DFT results

gaseous LuCl2 (name: lutetium dichloride) was studied in ωB97X-D3(BJ), where its distance from the lutetium centre to a ligand chlorine atom equals 2.384 angstrom and its angle between two Lu–Cl bonds equals 130 degrees.